* VRuTaO6 (P42nm): r2SCAN (remark: doubtful) magnetic moment per atom 0.00 μB per atom
* Br2CaI2Rb2 (I4/mmm): rev-vdW-DF2 (remark: doubtful) harmonic mean of the directional hole effective masses 1.624 m0
* lanthanum cobalt aluminum silicide (La2Co2AlSi) (P4mm): HISS lowest q = 0 optical phonon frequency ν_opt (minus sign if imaginary) 101.7 cm^-1
* CrB-type SiY (Cmcm), uniaxial strain ε = -3% along [010]: HSE06 lowest q = 0 optical phonon frequency ν_opt (minus sign if imaginary) 160.1 cm^-1